Computed values

Sc8Au2C3N3 in P-3m1, no. 164 | r2SCAN meta-GGA | 2p-projected electron count per N site in the occupied bands: 4.3 | normalized first moment of the occupied N 2p projected density of states about E_F: -4.04 eV
LaAgSnSe3 in Pnma, no. 62 | r2SCAN+rVV10 | 4d-projected electron count per Ag site in the occupied bands: 9.8 | silver 4d band centre (filled states only, valence band top at zero): -4.18 eV | 5d-projected electron count per La site in the occupied bands: 1.8 | 4f-projected electron count per La site in the occupied bands: 0.2 | lanthanum 4f band centre (filled states only, valence band top at zero): -1.52 eV | 5s-projected electron count per Sn site in the occupied bands: 1.9